Simulation summary

1. rhombohedral Cl3SnTl (R3c, no. 161), Se_Cl center, 1 of 18 replaced: PBEsol substitutional energy 1.90 eV
2. rhombohedral GeLaSeY (R3m, no. 160), Sb_Ge center, 1 of 7 replaced: HSE06 (remark: doubtful: it includes the strain energy of another functional's geometry) substitutional energy -1.02 eV
3. monoclinic C5Hf6O (C2/m, no. 12), (010)-oriented surface, 4.9 Å slab: HSE06 (remark: doubtful: it includes the strain energy of another functional's geometry) surface formation energy 4.53 J/m²
4. cubic AgGa7 (Fm-3m, no. 225), neutral H_i center, supercell size: 32 atoms: r²SCAN (remark: doubtful) DOS near EF (about ±0.4 eV) 0.354 states/eV per atom
5. LaTaO4 (Cmc21), Te substituting for Ta, 1 in 4: HSE06 (remark: doubtful: two programs disagree under PBEsol) substitutional energy 8.45 eV
6. CoNi7Ge4 (Pm), neutral Ge vacancy (site 2 of 4), 24-atom cell, from the pure elements: PBEsol formation energy E_f 2.24 eV
7. tetragonal Fe7Si (I4/mmm, no. 139), (100)-oriented surface, 9.8 Å slab: HSE06 calculated band gap 0.00 eV
8. CrVO4-type InPO4 (Cmcm), Ge substituting for In, 1 in 6: HSE06 substitutional energy 2.81 eV
9. LaPtInGa2 (P4/nmm), (100) surface, 6.6 Å film: HISS+SOC (remark: doubtful: it includes the strain energy of another functional's geometry) surface formation energy 1.14 J/m²
10. monoclinic As2GaIn5Sb4 (Cm, no. 8), Sn_In center (site 2 of 5), 1 of 15 replaced: SevenNet-0 (machine-learned potential) substitutional energy 0.33 eV
11. O6Ti2W, (10-10)-oriented slab, thickness ≈ 13 Å, indices referred to the ordered cell, V substituted for the outermost Ti: r²SCAN net spin moment 0.30 μB/atom
12. weberite-type CrF7Na2Ni, neutral Ni_Cr center, supercell size: 44 atoms: r²SCAN+rVV10 (remark: not the ground state; doubtful: the moment doesn't fit the electron count, so bands are partly filled on this k-mesh) total magnetic moment per cell 19.69 Bohr magnetons, maximum local spin moment 2.547 Bohr magnetons